First-principles data

Task: estimate the r2SCAN meta-GGA result for Rb2Rh2US6 [No. 12].
Answer: electron DOS mass m_de 2.2 m_e, conduction band effective density of states N_c at room temperature 8e+19 cm⁻³, gap to the next-higher conduction band in the same spin channel 0.28 eV, hole eff. mass 22 m_e, DOS effective mass m*_DOS (holes) 16 m_e and effective DOS N_v (T = 300 K) 1.5e+21 cm⁻³